Task: estimate the DFT (PBE) result for a freestanding sheet of V2O5 (-1.2% uniaxial strain along a shortest lattice vector).
Answer: resulting in-plane strain in the transverse direction 1.100 %

Task: estimate the DFT (PBEsol) result for a freestanding sheet of Bi2Sb2SeTe5 (+0.75% uniaxial strain along a shortest lattice vector).
Answer: resulting in-plane strain in the transverse direction -0.199 %

Q: What does DFT (PBEsol) give for a freestanding sheet of HfZrSn2Se8 (-1.2% uniaxial strain along a shortest lattice vector)?
A: The resulting in-plane strain in the transverse direction is 0.426 %.

Q: What does DFT (PBE) give for a sheet of Hg6Si2O7 (+1.2% uniaxial strain along a shortest lattice vector)?
A: The resulting in-plane strain in the transverse direction is -0.452 %.

Task: estimate the DFT (PBEsol) result for a freestanding sheet of HfNbSeSTe2 (+2.4% uniaxial strain in its plane, at right angles to a shortest lattice vector).
Answer: resulting in-plane strain in the transverse direction -0.707 %

Q: What does DFT (PBE) give for a freestanding sheet of BiSb5Te9 (+0.5% uniaxial strain along a shortest lattice vector)?
A: The resulting in-plane strain in the transverse direction is -0.119 %.

Q: What does DFT (PBE) give for a freestanding sheet of HfSnS2Se2 (+1.5% uniaxial strain along a shortest lattice vector)?
A: The resulting in-plane strain in the transverse direction is -0.430 %.

Task: estimate the DFT (PBEsol) result for a freestanding sheet of ordered MoSe0.5S1.5 (-1.6% uniaxial strain along a shortest lattice vector).
Answer: resulting in-plane strain in the transverse direction 0.352 %

Q: What does DFT (PBEsol) give for a sheet of NbWS4 (-1% uniaxial strain in its plane, at right angles to a shortest lattice vector)?
A: The resulting in-plane strain in the transverse direction is 0.283 %.

Q: What does DFT (PBEsol) give for a freestanding sheet of As (+3% uniaxial strain in its plane, at right angles to a shortest lattice vector)?
A: The resulting in-plane strain in the transverse direction is -1.230 %.

Q: What does DFT (PBEsol) give for a freestanding sheet of MoVS4 (+2% uniaxial strain in its plane, at right angles to a shortest lattice vector)?
A: The resulting in-plane strain in the transverse direction is -0.437 %.

Q: What does DFT (PBEsol) give for a freestanding sheet of TaWS4 (+0.75% uniaxial strain in its plane, at right angles to a shortest lattice vector)?
A: The resulting in-plane strain in the transverse direction is -0.188 %.

Task: estimate the DFT (PBEsol) result for a freestanding sheet of ZrSnSe4 (+2% uniaxial strain in its plane, at right angles to a shortest lattice vector).
Answer: resulting in-plane strain in the transverse direction -0.367 %

Task: estimate the DFT (PBE) result for a freestanding sheet of ordered W0.5Mo0.5O3 (+1.5% uniaxial strain along a shortest lattice vector).
Answer: resulting in-plane strain in the transverse direction -0.360 %

Task: estimate the DFT (PBEsol) result for a freestanding sheet of ordered MoS0.5Se1.5 (+3% uniaxial strain along a shortest lattice vector).
Answer: resulting in-plane strain in the transverse direction -0.700 %

Task: estimate the DFT (PBEsol) result for a freestanding sheet of MoReTe4 (+1.6% uniaxial strain along a shortest lattice vector).
Answer: resulting in-plane strain in the transverse direction -0.632 %